{"formula": "ZrTiSi", "sg": "I4/mmm, tetragonal", "xc": "GGA-PBEsol", "C33 [GPa]": 301.2, "C44 [GPa]": 90.32, "ν (Hill average)": 0.286}